First-principles data

bare AlN (112̄0) surface, reaction GaCl3(g) → GaCl2* + Cl* (dissociative adsorption; GaCl2 goes to the Al atom and Cl to the N atom) at two bonded surface atoms (bare Al and bare N), 1.07 nm² supercell by r2SCAN+rVV10 -> TS bond length of the new Ga-Al bond 3.03 angstrom, TS bond length of the new Cl-N bond 2.02 angstrom, TS bond length of the scissile Ga-Cl bond 3.16 angstrom, saddle-point imaginary-mode frequency (lower bound) 508 cm-1